First-principles data

| formula | space group | method | remark | excess enthalpy over a mechanical mixture of Pca21 PtSiS and Pca21 PtSnS [meV per atom] |
|---|---|---|---|---|
| SnPt<sub>4</sub>Si<sub>3</sub>S<sub>4</sub> | P1 | LDA | doubtful: it includes the strain energy of another functional's geometry | 35.24 |